Calculated properties

the first transition state in the aqueous cleavage of the Si-N bond of Si(OH)3-NHSiH3 (a cluster model of silicon nitride) by two HF (3 further explicit waters, etchant at 1 mol/L, its parts already together, associative path; at this point: Si-F forms and H transfer) was studied in B3LYP-D4/C-PCM, where its Si-N distance (bond to the leaving group) equals 1.875 Å, its magnitude of the imaginary frequency equals 174 cm-1, its Si-F distance (forming bond) equals 2.327 Å and its angle between the forming bond and the bond to the leaving group equals 173 degrees.